Computed values

| Formula | Symmetry | Method | Formation energy [eV per atom] |
|---|---|---|---|
| CdHg4SeTe4 | P1 | PBEsol | -0.20 |
| Y2ScIrGa3Ge2 | Amm2 | HSE06 | -0.93 |